DFT results

Task: estimate the LDA (VWN) result for PtAg<sub>2</sub>H<sub>2</sub> (Immm, No. 71).
Answer: average DOS within approximately ±0.2 eV of the Fermi level 0.167 states/eV per atom

Q: What does PBE+D3(BJ) give for CaZnCl<sub>4</sub> (P2/m, No. 10)?
A: The G<sub>VRH</sub> is 10.62 GPa, the Young's modulus E in the Hill approximation is 27.32 GPa and the ν<sub>VRH</sub> is 0.287.

Task: estimate the GGA-PBEsol result for Mg<sub>4</sub>SSe<sub>2</sub>Te (Pmm2, No. 25).
Answer: cell volume per atom 27 Å³ per atom

Q: What does SevenNet-l3i5 (machine-learned potential) give for FeCoPtNi (Pmmm, No. 47) ((001) biaxial strain, ε = +1.5%)?
A: The strain energy per atom is 4.789 meV atom⁻¹ and the mean biaxial stress (tension positive) is 3.985 GPa.